With r2SCAN+SOC, we obtain for CuO [P42/mmc] a density of states within about 0.4 eV of the Fermi level of 0.568 states/eV per atom.
With HSE06, we obtain for the point defect Se_S (site 2 of 2) in triclinic Y6As2PS3 [P-1, triclinic] (1-in-9 replacement) a density of states within about 0.4 eV of the Fermi level of 0.263 states/eV per atom.